DFT results

tetragonal La2O2Sb [I4/mmm, No. 139], on the lattice of Y2SbO2
functional: BEEF-vdW
electronic density of states near the Fermi level (within about 0.2 eV): 0.169 states/eV per atom

orthorhombic Mg2Pd3Pt [Cmmm, No. 65]
functional: r2SCAN
electronic density of states near the Fermi level (within about 0.2 eV): 0.419 states/eV per atom

C40 TiSi2 [P6222], -1% biaxial strain in the (10-10) plane
functional: HISS
electronic density of states near the Fermi level (within about 0.2 eV): 0.282 states/eV per atom
E(ε) − E(0): 3.905 meV/atom
half-trace of the in-plane stress tensor (compression negative): -4.750 GPa

Zr2O [P42/mnm]
functional: PBEsol
electronic density of states near the Fermi level (within about 0.2 eV): 0.508 states/eV per atom

orthorhombic CV2Zr [Cmcm, No. 63]
functional: rev-vdW-DF2
electronic density of states near the Fermi level (within about 0.2 eV): 0.775 states/eV per atom

rhombohedral CuPdSrZn [R3m, No. 160]
functional: WC
electronic density of states near the Fermi level (within about 0.2 eV): 0.413 states/eV per atom
avg. Fermi velocity v_F: 6.542 10⁵ m/s

orthorhombic BaBi2Pb [Cmcm, No. 63], on the lattice of BaSnBi2
functional: PBEsol
remark: doubtful
electronic density of states near the Fermi level (within about 0.2 eV): 0.404 states/eV per atom

monoclinic BGa2Mn2Y2 [C2/m, No. 12]
functional: SOGGA
electronic density of states near the Fermi level (within about 0.2 eV): 0.630 states/eV per atom

monoclinic Co2CuNiSn4 [C2/m, No. 12], on the lattice of NiAu2CuSn4
functional: r2SCAN
electronic density of states near the Fermi level (within about 0.2 eV): 0.707 states/eV per atom

VRu3 [Imm2]
functional: LDA
electronic density of states near the Fermi level (within about 0.2 eV): 0.812 states/eV per atom
avg. Fermi velocity v_F: 4.017 10⁵ m/s

tetragonal Ga2HgRhSr [P4/mmm, No. 123], on the lattice of SrCoHgGa2
functional: PBEsol+SOC
electronic density of states near the Fermi level (within about 0.2 eV): 0.506 states/eV per atom

α′-Ag3In [Pm-3m, No. 221], +2.4% uniaxial strain along [110]
functional: LDA (VWN)
electronic density of states near the Fermi level (within about 0.2 eV): 0.297 states/eV per atom
avg. Fermi velocity v_F: 12.04 10⁵ m/s